DFT-PBEsol gives the band of the umbrella of SiH3 bonded to Si (2 modes per cell) at the reacting site after the step Si2H6(g) → SiH3* + SiH3* (at the two atoms of one dimer (bare Si and bare Si)) on otherwise H-passivated Si(001)-(2×1) surface (cell area 2.4 nm²) (remark: not checked against measurements; the product may have lower forms) a surface-normal component of the infrared intensity per cell of 170 km/mol.